First-principles data

rev-vdW-DF2 gives the band of the rock of BH2 bonded to Ge and Si (one mode per cell) at the reacting site after the step BH3(g) → BH2* + H* (at the two atoms of one dimer (bare Si and bare Ge)) on (2×1) Si(001) with H termination everywhere else (2.4 nm² supercell) (remark: not checked against measurements; the product may have lower forms) an integrated IR absorption intensity per cell, polarised along the surface normal of 0.0 km/mol. PBEsol gives the band of the symmetric N-C stretch of CH3 bonded to N (mixed with the rock of CH3 bonded to N; one mode per cell) at the reacting site after the step O-H* + Mo(NtBu)2(NMe2)2 → O-Mo(NtBu)2(NMe2)* + HNMe2 on α-cristobalite SiO₂(101) slab bearing 4.9 single silanols (≡Si-OH) per square nanometer of surface (1.6 nm² supercell) (remark: not checked against measurements; the product may have lower forms) an integrated IR absorption intensity per cell, polarised along the surface normal of 27 km/mol. rev-vdW-DF2 gives the band of the antisymmetric N-H stretch of weakly hydrogen-bonded NH2 bonded to Si (one mode per cell) at the reacting site after the step N-H* + HfCp(NMe2)3 → N-Hf(C5H5)(NMe2)2* + HNMe2 on β-Si3N4(0001) with 6.0 NH2 and 6.0 NH per nm² (1.5 nm² cell) (remark: not checked against measurements; the product may have lower forms) an integrated IR absorption intensity per cell, polarised along the surface normal of 6.8 km/mol.